| Compound | Space group | System | experiment | Functional | Remark | Surface energy [J/m2] |
|---|---|---|---|---|---|---|
| Li4AlTaO6 | Amm2 | (010) surface, 10.3 Å film | - | SevenNet-0 (machine-learned potential) | - | 0.5 |
| Zr4CAs4 | I4/mmm | (100) surface, 7.0 Å film | - | PET-OMat-S (machine-learned potential) | - | 0.7 |
| YAl2N3 | P21/m | (100) facet, d_slab = 5.6 Å | - | r²SCAN | - | 3.1 |
| MnV | Pm-3m | (110) facet, d_slab = 6.0 Å | - | GGA-PBEsol | doubtful | 3.5 |
| HfSnO4 | Cmmm | (010) surface, 6.9 Å film | - | GGA-PBEsol | doubtful: it includes the strain energy of another functional's geometry | 1.1 |
| ScGaAlN3 | P3m1 | (11-20) facet, d_slab = 6.4 Å | - | r²SCAN | - | 1.7 |
| LiFeP | P4/nmm | (100) facet, d_slab = 5.5 Å | - | GGA-PBEsol | doubtful | 1.9 |
| TiCoNiAl | P4mm | (110) facet, d_slab = 8.4 Å | - | GGA-PBE | - | 1.6 |
| wurtzite zinc telluride | P63mc | (10-10) facet, d_slab = 7.4 Å | ZnTe (F-43m): surface energy 0.56 J/m² ((110) face, fracture energy, fracture experiments) | SevenNet-0+D3(BJ) (machine-learned potential) | - | 0.4 |
| GaAlAsBi | R3m | (11-20) surface, 8.6 Å film | - | PBE+D3(BJ) | - | 0.5 |
| baddeleyite titanium(IV) oxide | - | (001) facet, d_slab = 9.9 Å | TiO2 (rutile, P42/mnm): mean surface energy 2.2 J/m² (surface enthalpy) | GGA-PBE | doubtful: it includes the strain energy of another functional's geometry | 0.5 |
| zinc blende indium monophosphide | - | (110) facet, d_slab = 10.5 Å | surface energy 0.86 J/m² ((110) face, fracture surface energy) | GGA-PBE | - | 0.6 |